(010)-oriented intermetallic Ir5Rh4 surface [No. 71], 8.1 Å film by r2SCAN meta-GGA => electron work function 4.74 eV
tantalum osmium antimonide (TaOsSb) [No. 216] by PET-MAD-S 1.6+D3(BJ) (machine-learned potential) => bulk modulus 194 GPa
MnFe7 [I4/mmm], (100) surface, 9.9 Å film by HISS => computed bandgap energy 0.00 eV
copper mercury oxide (Cu2HgO4) [No. 141], neutral mercury vacancy defect, 28-atom cell, from the pure elements by PET-OMat-S (machine-learned potential) => formation enthalpy 2.63 eV
chalcopyrite cadmium silicon arsenide, selenium on the silicon site, 1 in 10 by TPSSh => computed largest Eg near the Fermi energy 1.031 eV, computed E_LUMO − E_HOMO 1.031 eV [measured: undoped CdSiAs2 (I-42d): band gap = 1.6 eV]
CaCu2Zn3 [P6/mmm], neutral Cu vacancy, 36-atom cell by r2SCAN-L => N(E) within ~0.4 eV of EF 0.449 states/eV per atom
V2TiMoS8 [Pmm2], neutral Mo-on-V antisite (site 1 of 2), 24-atom cell, from the pure elements by rVV10 => formation enthalpy 0.47 eV
antimony trisulfide, two-dimensional (2D) nanosheet by HSE06 hybrid DFT => computed largest Eg near the Fermi energy 1.599 eV, computed E_LUMO − E_HOMO 1.599 eV
SrSbVO5 [No. 2] by MS1 (remark: doubtful: it includes the strain energy of another functional's geometry) => formation energy from the elements -2.42 eV/atom
(10-11)-oriented intermetallic MgNi2In4 surface [No. 166], 11.1 Å film by HSE06 hybrid DFT (remark: doubtful: it includes the strain energy of another functional's geometry) => surface energy per unit area 0.86 J/m²
Co4RhNiAl6 [Imm2] by DFT (PBEsol) => total magnetic moment per atom 0.06 μ_B/atom
manganese nickel germanide (MnNi4Ge) [No. 12], (100) surface plane, 11.2 Å film by r2SCAN meta-GGA => N(E) within ~0.2 eV of EF 0.694 states/eV per atom, spin polarization near the Fermi level -35.96 %, maximum local spin moment 3.593 μB
barium copper silicide (BaCu2Si) [No. 194] by r2SCAN meta-GGA => volume 21.2 Å^3/atom
intermetallic TiCrAl6 [No. 123] by DFT (PBEsol) => volume 14.9 Å^3/atom
InAl2P2As [No. 119] by DFT (PBEsol) => lowest optical-branch frequency at the BZ center (negative for an imaginary mode) 77.47 1/cm
sodium silver hafnium sulfide (NaAg3HfS4) [No. 215] by r2SCAN+rVV10 => computed largest Eg near the Fermi energy 1.689 eV, computed E_LUMO − E_HOMO 1.689 eV
(100)-oriented ordered Ga0.8Al0.2P0.2Sb0.8 surface [No. 44], 4.2 Å film by DFT (PBEsol) => surface energy per unit area 0.52 J/m²
intermetallic ZrTa2 [No. 227], neutral tantalum vacancy defect, 24-atom cell, Ta-rich by r2SCAN meta-GGA => formation enthalpy 1.42 eV
Ba2N [R-3m], (10-11) surface, 13.4 Å film by r2SCAN meta-GGA => N(E) within ~0.2 eV of EF 0.457 states/eV per atom
Mo2InGaO8 [Imm2] by BEEF-vdW => total magnetic moment per atom 0.17 μ_B/atom
(001)-oriented intermetallic AgCu surface [No. 129], 14.0 Å film by r2SCAN meta-GGA => avg. NN distance rNN 2.620 Å, vertical distance between the film's topmost and bottommost nuclei 11.87 Å, smallest interatomic separation 2.462 Å
Sc3In3Ga2N8 [C2/m], C substituting for N (site 5 of 5), 1 in 24 by HSE06 hybrid DFT (remark: doubtful: it includes the strain energy of another functional's geometry) => ΔE_sub 3.55 eV
(001)-oriented CuZn2P2O8 surface [No. 2], 12.3 Å film by vdW-DF-C09 (remark: doubtful: it includes the strain energy of another functional's geometry) => surface energy per unit area 0.63 J/m²
barium indium telluride (BaIn2Te4) [No. 97] by DFT (PBEsol) => computed largest Eg near the Fermi energy 0.687 eV, computed E_LUMO − E_HOMO 0.687 eV